{"compound": "rhombohedral In5GaAlN7", "space_group": "#160", "system": "Al_In[0] (site 3 of 5), vs. pure elements, 42 atoms/cell", "method": "DFT-PBE", "defect formation enthalpy ΔHf [eV]": -2.87}
{"compound": "D03 Fe3Al", "method": "SevenNet-l3i5 (machine-learned potential)", "cell volume per atom [A^3/atom]": 11.9}
{"compound": "tetragonal NiZrP2", "space_group": "#129", "system": "(100) surface, 7.2 Å thin film", "method": "AM05", "calculated bandgap [eV]": 0.00}
{"compound": "orthorhombic CuH2AsO4", "space_group": "#33", "system": "V_H[0] (site 1 of 2), 32-atom supercell", "method": "r²SCAN+D4", "total spin moment per cell [μB]": 1, "maximum local spin moment [μB]": 0.293}